When ZnC₄H₄SeS₃ (P1, #1) is calculated with PBEsol (remark: doubtful), the electron band mass is 1.57 m₀.
We ran PBEsol on ordered Cs₀.₅Rb₀.₅KAuP (Pm, #6) and found that its electron band mass is 0.30 m₀.
When Cs₂TlGaSe₆ (Cm, #8) is calculated with HISS, the electron band mass is 0.30 m₀.
When ThTeF2 (Pmmn) is calculated with MS0 (remark: doubtful), the electron band mass is 2.16 m₀.
We ran EV93 on RbHI₂ (I4/mcm, #140) and found that its electron band mass is 0.81 m₀.
We ran r2SCAN+SOC on NbMnFeSn (F4̄3m, #216) (remark: doubtful: the gap is so narrow that the bands may be inverted) and found that its electron band mass is 0.36 m₀.
We ran r2SCAN on Li2MgGeSe3S (P1) (remark: doubtful) and found that its electron band mass is 0.73 m₀.
When Cd₃SSeTe (P3m1, #156) is calculated with r2SCAN, the electron band mass is 0.10 m₀.
When ScPS₂Se₂ (C2, #5) is calculated with LDA, the electron band mass is 0.73 m₀.
When MgSc₂HfO₆ (R3̄, #148) is calculated with PBEsol (remark: doubtful), the electron band mass is 2.96 m₀.
We ran PBEsol on BeZnCdS₂Se (P2₁, #4) and found that its electron band mass is 0.20 m₀.
When SrGe₂Cl₆ (C2/m, #12) is calculated with HSE06, the electron band mass is 0.61 m₀.
We ran HSE06 on LiAgTa₂O₆ (R3, #146) and found that its electron band mass is 0.91 m₀.
When MgYInSiO₆ (R3, #146) is calculated with r2SCAN, the electron band mass is 0.40 m₀.
When K₂H₂Te (C2/c, #15) is calculated with r2SCAN (remark: doubtful), the electron band mass is 0.50 m₀.
We ran r2SCAN on TlPbTeBr (R3m, #160) (remark: doubtful) and found that its electron band mass is 0.23 m₀.
When InAsS₃ (Cmc2₁, #36) is calculated with rVV10, the electron band mass is 0.28 m₀.
We ran PBEsol on RbSnInBr₅Cl (P1, #1) and found that its electron band mass is 0.88 m₀.
When BaHN (I4mm, #107) is calculated with PBEsol (remark: doubtful), the electron band mass is 0.43 m₀.
We ran r2SCAN on Sr2MnZnO2Te2 (Cm) and found that its electron band mass is 1.25 m₀.
We ran GLLB-SC on B3N2P (Imm2) and found that its electron band mass is 0.34 m₀.
When Pb₃ZnSTe₃ (R3m, #160) is calculated with mBEEF, the electron band mass is 0.32 m₀.
When PbZn₃Te₄ (P4̄3m, #215) is calculated with HISS+SOC, the electron band mass is 0.17 m₀.
We ran PBEsol on PbScO₂F (P2₁/m, #11) and found that its electron band mass is 0.81 m₀.
We ran r2SCAN on AgAuZnSiSe₄ (I4̄, #82) and found that its electron band mass is 0.08 m₀.
We ran MGGAC on Sr3STe2 (P-3m1) and found that its electron band mass is 0.39 m₀.
When Cd₄Hg₂S₃Te₃ (Cm, #8) is calculated with HISS, the electron band mass is 0.12 m₀.
We ran PBEsol on HgBe₄SSe₄ (R3m, #160) and found that its electron band mass is 0.23 m₀.
When Ba₂CuAuO₄ (C2/m, #12) is calculated with PBEsol (remark: doubtful), the electron band mass is 1.78 m₀.
When NaAlZrO4 (I-4) is calculated with PBEsol, the electron band mass is 0.61 m₀.
We ran LDA (VWN) on Na₂ThP₂ (P3̄m1, #164) and found that its electron band mass is 0.60 m₀.
When CsScTe₂ (P6₃/mmc, #194) is calculated with PBEsol, the electron band mass is 0.53 m₀.